Simulation summary

According to HISS+SOC, rhombohedral CdGa4Bi4Te (#160) (+3% biaxial strain in the (11-20) plane) has a ΔE vs. the undeformed cell of 15.63 meV per atom and a direction-averaged in-plane stress σ_ip (positive for tension) of 2.340 GPa.
At the DFT (PBEsol) level, AlGaSb2O8 (P2) (-0.5% biaxial strain in the (001) plane) (remark: without LO-TO splitting) shows an ω_max(Γ) of 768 cm-1.
According to DFT (PBEsol), tetragonal Ga2Te5 (digallium pentatelluride) (#87) has a Hill shear modulus of 19.90 GPa, a VRH-averaged elastic modulus E of 46.18 GPa, a C11 of 49.79 GPa, a C12 of 1.88 GPa, a C13 of 9.63 GPa and a C33 of 65.84 GPa.
According to DFT (PBEsol), rhombohedral Mg4PdAg2 (#166) has a min. optical phonon freq. at Γ (imag. as negative) of 71.28 cm-1, an ab-plane electron-phonon resistivity at 300 K of 6.061 μΩ-cm, a 300 K lattice-scattering resistivity along c of 8.949 μΩ-cm, an electron-phonon coupling parameter of 0.241 and an electron mean free path (EMFP) at 300 K of 18.43 nm.
At the HSE06 hybrid DFT level, MgZnTl2F6 (Fm-3m) (remark: doubtful: it includes the strain energy of another functional's geometry) shows a mixing energy relative to MgTlF3 and ZnTlF3 in the Pm-3m structure of 0.100 meV per atom.
At the r2SCAN meta-GGA level, monoclinic Pb3Si5 (#8) shows a largest normal-mode wavenumber at the simulation cell's Brillouin-zone center of 473.8 cm-1.
At the mTASK level, tetragonal MnCuZn6 (#123) (-1% biaxial strain in the (001) plane) shows a density of states within about 0.2 eV of the Fermi energy of 0.232 states/eV per atom, a spin polarisation of the electronic states near the Fermi level of -26.56 % and a highest spin moment of any atom of 4.085 Bohr magnetons.
According to r2SCAN+rVV10+SOC, rhombohedral HfNF (#166) has a cell volume per atom of 11.4 Å³/atom.